Calculated properties

The chlorine-scandium pair (Cl_{O}–Sc_{Zr}) in monoclinic ZrO2 (charge -1, spin 1/2, on the O site with 3 Zr at a mean 2.09 Å, about C1 symmetry) was studied in PBEsol on HSE06 geometries, where its total spin-up minus spin-down population of the Cl atoms equals 0.01 electrons, its total spin-up minus spin-down population of the O atoms equals 0.30 electrons, its total spin-up minus spin-down population of the Sc atoms equals 0.00 electrons and its total spin-up minus spin-down population of the Zr atoms equals 0.68 electrons.